Computed values

wurtzite AlN (space group P63mc), Li on Al's site, charge -1, spin 1/2, about C3v symmetry, nucleus: Al with 4 N at 1.87 to 1.91 Å, 1.89 Å from the atom with the most spin, mean of 3 alike / DFT-HSE06 (remark: the isotropic part lacks core polarization) / ²⁷Al principal hyperfine constant Aii (smallest in magnitude): -24.8 MHz / intermediate-magnitude principal component of A(²⁷Al): -27.4 MHz / ²⁷Al principal hyperfine constant Aii (largest in magnitude): -28.2 MHz
initially bare Cu(111), then modified (added N: 4.6 per nm²), recoil ejection of CuN from the surface, kick along the outward normal to the group CuN as a whole with ligands that it shared with its neighbours, which has 8 Cu-Cu, 1 Cu-N and 3 N-Cu bonds to the surface and whose Cu lies 0.27 Å below the highest atom, 0.66 nm² cell at 0 K, one trajectory after a recoil of 8.228 eV, the departing fragment being the kicked atoms with any ligands that hung on them, less any that have broken away / r2SCAN molecular dynamics / vertical rise of the escaping fragment at 12.98 fs: 0.57 Å / vertical rise of the escaping fragment at 25.29 fs: 1.06 Å / vertical rise of the escaping fragment at 40.85 fs: 1.56 Å / vertical rise of the escaping fragment at 61.94 fs: 2.05 Å / vertical rise of the escaping fragment at 87.2 fs: 2.55 Å / vertical rise of the escaping fragment at 118.08 fs: 3.03 Å
O vacancy with Mg in place of Hf beside it near the interface of monoclinic HfO2(001) on amorphous SiO2, defect depth 0.2 Å from interface 1, host m-HfO2 / TASK (remark: one site in one model; shallow levels aren't counted; the defect moves or rebonds away from this site; a nearby site is lower; a lower state of another sort isn't counted) / preferred charge state with EF at the top of the valence band of monoclinic HfO2: 2 e / stable charge with the Fermi level at the CBM of monoclinic HfO2: -2 e
clean InP (111)A substrate with the (2×2) surface structure, reaction As4(g) → As4* (adsorption of a growth species), surface cell area 1.80 nm² / r2SCAN+rVV10 (remark: not checked against measurements) / energy of the adsorbed system relative to the separated surface and adsorbate: -0.67 eV
Cl/Mo(110) at a coverage of 1.2 atoms/nm², recoil ejection of MoCl from the surface, kick along the outward normal to the group MoCl as a whole with ligands that it shared with its neighbours, which has 10 Mo-Mo and 2 Cl-Mo bonds to the surface and whose Mo lies 1.92 Å below the highest atom, 0.84 nm² cell at 0 K / DFT-r2SCAN / mean length of its Mo-Mo bonds to the surface before the kick: 2.88 Å / mean length of its Cl-Mo bonds to the surface before the kick: 2.59 Å / intra-group Mo-Cl bond length in the unkicked structure: 2.50 Å / group Bader charge q_Bader before recoil: -0.48 e / Bader charge on the kicked Mo atom before the kick: 0.13 e / average Bader charge on the bonded Mo neighbours prior to recoil: 0.02 e
gas-phase reaction Al(C2H5)3 + CH3CH2OH → Al(CH3CH2O)(C2H5)2 + C2H6 / ωB97M-V//ωB97X-D3(BJ) / ΔH_rxn at 298 K: -153.5 kJ mol⁻¹ / Gibbs free energy change for the reaction at 100 °C and 1 bar: -150.0 kJ mol⁻¹ / Gibbs free energy change for the reaction at 200 °C and 1 bar: -148.6 kJ mol⁻¹ / Gibbs free energy change for the reaction at 300 °C and 1 bar: -147.0 kJ mol⁻¹ / Gibbs free energy change for the reaction at 400 °C and 1 bar: -145.2 kJ mol⁻¹
a-SiO2 (1 OH : 6 Si) with a single Y interstitial, total charge +3, EF halfway between the band edges, sample mean over cells with the metal at each cell's lowest-energy site / PBEsol on r2SCAN geometries (remark: not checked against measurements; the glass is a bond-switching model) / solution energy referenced to bulk Y: -0.40 eV / incorporation energy relative to an isolated Y atom: -5.01 eV
magnesium monoxide, copper on the magnesium site (Cu_Mg), charge 0, spin 1/2, about D4h symmetry, nucleus: Mg with 6 O at 2.09 to 2.17 Å, 4.2 Å from the atom with the most spin, mean of 2 alike / PBEsol on HSE06 geometries (remark: the isotropic part lacks core polarization) / ²⁵Mg isotropic hyperfine coupling constant: -1.85 MHz / anisotropic ²⁵Mg hyperfine coupling constant b (A∥ = a + 2b): -0.32 MHz
α-cristobalite SiO2(101) surface with 4.9 single silanol groups per nm², band of the O-H stretch of weakly hydrogen-bonded OH bonded to Si (the lower in wavenumber of 2 such; 2 modes per cell) at the reacting site before the step O-H* + SiPh(OMe)3 → O-SiPh(OMe)2* + MeOH, 1.6 nm² supercell / r2SCAN+rVV10 (remark: such values missed their lab check in r2SCAN+rVV10) / harmonic freq. (intensity-weighted avg.): 3697 cm⁻¹ / harmonic wavenumber after deuteration (H → D): 2693 cm⁻¹
orthorhombic diantimony triselenide, hafnium on the antimony site (Hf_Sb), at the 4c position, 5 × Se at ⟨d⟩ = 2.84 Å / DD-RSH-CAM (remark: spin-orbit coupling matters here, and is left out; less sure for a partly filled d or f shell; this method missed its lab check) / (+1/−1) level relative to the valence band maximum: 1.21 eV / (+1/−1) level's depth below the conduction band minimum: 0.16 eV
aluminium (space group Fm-3m, No. 225), silver diffusion via vacancies, on the Al sublattice, in a pair with one Al vacancy / DFT-r2SCAN (remark: this method missed its lab check on differences between solutes) / activation energy of diffusion with equilibrium vacancies: 1.40 eV / extrinsic diffusion activation energy (fixed vacancy concentration): 0.66 eV
a Si dangling bond (backed by two Si and one O) near the interface of HfSiO4 on Si(001), 0.6 Å into the Si from interface 2, the lower (001) face of Si against HfSiO4, total charge 0, reaction: Si• + H2S → Si-SH + H / r2SCAN + harmonic transition-state theory (remark: one path at one site in one model; the bonds that change differ from those named; the released atom ends up bonded, not free; only H's modes are counted; no tunnelling; not checked against measurements) / kH/kD for the reverse reaction at 125 °C: 2.3 / kH/kD for the reverse reaction at 400 °C: 1.8
HCOOH* → COOH* + H* on Ru(0001) already carrying 11.8 × 10¹⁴ F adatoms/cm², 1.02 nm² surface supercell / harmonic transition-state theory on RPBE//rev-vdW-DF2 / log10 of the rate constant of the forward reaction in s⁻¹ at 200 °C: -7.2 / log10 of the rate constant of the forward reaction in s⁻¹ at 300 °C: -3.9 / log10 of the rate constant of the forward reaction in s⁻¹ at 400 °C: -1.5 / lg(k_rev/s⁻¹) at 300 °C, site-normalised, unit coverages: 7.4
hydroxylated bixbyite In2O3(111) surface with 3.4 bridging OH groups per nm², O atom (in C2H6GaO; bonded to H and Ga; accepting an H bond from O) of the adsorbed product of the step O-GaEt2* + H2O → O-GaEt(OH)* + C2H6 (earlier: GaEt3 binds at O-H and loses Et as C2H6), adsorbed at an areal density of 0.56/nm² / PBEsol ΔSCF on r2SCAN+rVV10 geometries (remark: not checked against measurements; the product may have lower forms) / O 1s core-level shift with respect to O bound to 2 H atoms in gaseous H2O: -3.82 eV
P diffusion along the Σ3(112)[1-10] symmetric tilt GB in fcc Ir / RPBE (remark: the same calculation in r2SCAN missed its lab check) / relative energy of substitutional P, referenced to the most stable P state there: 0.24 eV / relative energy of the substitutional P–vacancy pair on Ir sites, referenced to the most stable P state there: 0.98 eV / excess energy of interstitial or interstitialcy P over the most favorable P state there: 0.00 eV
elementary step CHCHCCHCHCHCC* + O* → CHCHCCCHCHCC* + OH* on Rh(100) / r2SCAN+rVV10//rev-vdW-DF2 (remark: the same calculation in rev-vdW-DF2 missed its lab check) / barrier height from the separately adsorbed reactants: 1.50 eV
activated complex in the gas-phase protolytic reaction between MoCl4 and HBr that yields MoBrCl3 and HCl, via the spin-triplet route / ωB97X-D3(BJ) / imaginary-mode wavenumber (magnitude): 183 cm⁻¹ / overall charge on the first reactant's atoms by Hirshfeld (stockholder) partitioning: 0.12 e / excess of spin-up over spin-down electrons on the first reactant's atoms: 1.89
SiO2 on the polar faces of GaN, Ga atom (bonded to 2 O at 1.78 to 1.95 Å and 2 N at 1.92 to 1.93 Å; 2.0 Å from the defect's centre; 0.7 Å into the GaN from the interface at the Ga face (0001) of GaN) at an N vacancy (charge -1; 1.3 Å into the GaN from the interface at the Ga face (0001) of GaN) in a stack / DFT-HSE06 (remark: one small model of the interface; atoms move off their sites) / IAO partial charge on Ga in the ground state: 0.99 e
fluorinated α-Al2O3 (0001) surface with an F coverage of 10.2 nm⁻², ligand transfer F* + HI → I* + HF, which hands I to a top Al atom (originally bonded to 2 O and 2 F), surface unit cell of 1.37 nm² / RPBE//r2SCAN+rVV10 (remark: not checked against measurements; the starting site has a lower form) / energy of the deepest minimum found relative to the separated reactants: 0.17 eV / reaction energy from the most strongly bound state found to the separated products: 0.21 eV
a-InGaZnO (In:Ga:Zn = 5:1:6), O atom (bonded to 1 In, 1 Ga and 2 Zn; 3.08 Å from the defect) at an O vacancy with one H 2.7 Å away (charge -1; as H on metal; the missing O was bonded to 1 In and 3 Zn; the metals nearest to the vacant site are Zn at 1.6 Å, Zn at 1.8 Å, In at 2.0 Å, Zn at 2.2 Å and Zn at 3.1 Å) / LAK on r2SCAN geometries (remark: such values missed their lab check; a learned potential made the glass; it may ionize in a larger cell; metals trap two of the electrons, and in HSE06 such forms are almost never as stable as charge +1) / oxygen-17 quadrupolar coupling C_Q: -3.62 MHz
the reaction SiCH3* → CH3* + Si* on Mo/Si-terminated tetragonal MoSi2(110) / RPBE//rev-vdW-DF2 (remark: not checked against measurements) / ΔEr (each adsorbed species calculated separately): 0.72 eV
the reaction TiF4* → TiF3* + F* on Si/Ti-terminated C54-TiSi2(131) (axes a < b < c) / harmonic transition-state theory on optB88-vdW//rev-vdW-DF2 (remark: the same calculation in rev-vdW-DF2 missed its lab check on barriers; the barrier may be too low, as DFT didn't follow the whole path) / log10 of the rate constant of the forward reaction in s⁻¹ at 200 °C: 9.6 / log10 of the rate constant of the forward reaction in s⁻¹ at 300 °C: 10.2 / log10 of the rate constant of the forward reaction in s⁻¹ at 400 °C: 10.6 / lg(k_rev/s⁻¹) at 300 °C, site-normalised, unit coverages: 2.3 / log₁₀ of the surface reaction probability per collision from the gas phase at 300 °C: 0.0
the product complex of the gas-phase ligand exchange InH2(CH3) + AlH3 → InH3 + AlH2(CH3), singlet / ωB97M-V//ωB97X-D3(BJ) (remark: not checked against measurements) / ΔH_298 with respect to the isolated reactants: -136.7 kJ mol⁻¹
SiO2 on (110) silicon, Si atom (bonded to 1 H at 1.55 Å, 1 O at 1.73 Å and 3 Si at 2.41 to 2.46 Å; bonded to the added H; 0.6 Å into the Si from the interface) at interstitial H (charge -1; 0.3 Å into the Si from the interface) in a stack / HSE06 ΔSCF (remark: atoms' shifts narrowly missed their lab check; one small model of the interface; the frozen core made Si's shifts 12% too large in test molecules) / ΔBE(Si 2p) vs. the interior mean of defect-free Si: 0.15 eV